At the r²SCAN level, an O atom (bonded to 1 In and 3 Zn; 3.46 Å from the defect) at an O vacancy (charge 0; the missing O was bonded to 2 In and 2 Zn; nearest metals Zn at 1.5 Å, Zn at 1.6 Å, In at 2.3 Å, In at 2.6 Å and Zn at 2.9 Å) in amorphous indium zinc oxide with an atomic In:Zn ratio of 1:2 (remark: such values missed their lab check; a learned potential made the glass) shows an electric quadrupole coupling constant C_Q of the O-17 nucleus of 2.08 MHz and a quadrupolar asymmetry parameter ηQ of 0.25. At the RPBE level, diffusion of the interstitial C along the coincidence interface of tetragonal MoSi2(110) with Ta-terminated WC-type TaN(0001) (4:9 lattice match, 0.1° rotation, strains of 2.8% and 2.5% in TaN) (remark: the same calculation in r2SCAN missed its lab check; an idealized interface) shows an E_seg relative to the same defect in bulk MoSi2 (negative = bound) of -3.84 eV.